DFT results

r²SCAN+SOC gives the (001) facet of monoclinic LaIn3Bi2 in C2/c (13.8 Å film) (remark: doubtful: it includes the strain energy of another functional's geometry) a surface energy of 0.28 J/m². r2SCAN gives the (010) facet of orthorhombic CoAl2TeO8 in Cmmm (9.5 Å film) a surface energy of 0.76 J/m². SOGGA predicts that the (010) surface of WP2 in C2/m (4.7 Å film) (remark: doubtful: it includes the strain energy of another functional's geometry) has a surface energy of 2.26 J/m². LDA predicts that the (010) facet of monoclinic Cd5S2SeTe2 in Cm (8.7 Å film) (remark: doubtful: it includes the strain energy of another functional's geometry) has a surface energy of 0.38 J/m².